First-principles data

rev-vdW-DF2//r²SCAN+rVV10 run on α-AlF₃(011̄2) at the hexacoordinated surface site, reaction Al* + F* + HCOOH(g) → Al(HCOO)* + HF(g) at a top Al atom (originally bonded to 6 F), lateral cell area of 1.92 nm² (remark: not checked against measurements) finished: reaction energy of the ligand's uptake = -0.97 eV